LiIn intermetallic [Pm-3m, No. 221] was studied in PBE, where its D_calc equals 5.161 g cm⁻³, its average nearest-neighbor distance ⟨dNN⟩ equals 2.941 Å, its a-axis length equals 3.396 Å and its In-site bond length averaged over the 8 nearest neighbours equals 2.941 Å. In the lab, LiIn (Fd-3m) shows a density of 5.158 g/cm³ (single crystal, 293 K).